Simulation summary

We ran EAM (force field) on AgCu2Al in R3m (at 3 GPa) and found that its atomic volume is 14.1 Å^3/atom. We ran PET-OMat-S (machine-learned potential) on InGaAlN3 in P3m1, No. 156 and found that its atomic volume is 12.7 Å^3/atom. We ran DFT-PBE on Y5Mn2Fe8 in I41/a, No. 88 and found that its atomic volume is 15.9 Å^3/atom. When TiSnPt2S8 in C2/m, No. 12 is calculated with DFT-PBE, the atomic volume is 21.6 Å^3/atom.